freestanding (101)-oriented HfO₂ thin film 8 cation layers thick, cut from the ferroelectric orthorhombic Pca2_1 phase, top and bottom surfaces each with 3 adsorbed HF per 36 Å² cell, polar direction c by r2SCAN+rVV10 (remark: not checked against measurements; it may have no barrier to the lower form; only metastable) -> interlayer separation Δz between cation planes 1 and 2 (plane 1 at the positive polar surface) 1.685 Å, interlayer separation Δz between cation planes 2 and 3 (plane 1 at the positive polar surface) 1.832 Å, interlayer separation Δz between cation planes 3 and 4 (plane 1 at the positive polar surface) 1.824 Å, interlayer separation Δz between cation planes 4 and 5 (plane 1 at the positive polar surface) 1.857 Å, interlayer separation Δz between cation planes 5 and 6 (plane 1 at the positive polar surface) 1.853 Å, interlayer separation Δz between cation planes 6 and 7 (plane 1 at the positive polar surface) 1.889 Å